1. monoclinic HfO2 (space group P21/c), Ru on Hf's site, net spin 2 μB at charge +2 and 3 μB at charge +1: HSE (remark: a lower electronic state was found; such values missed their lab check) effective phonon energy (charge +2, along the +2/+1 configuration coordinate) 32 meV, relaxation energy (charge +1, from the geometry of charge +2) 1.48 eV, Huang Rhys factor (charge +1, from the geometry of charge +2) 55, effective phonon energy (charge +1, along the +2/+1 configuration coordinate) 23 meV, emission width at 0 K (electron capture at charge +2) 0.55 eV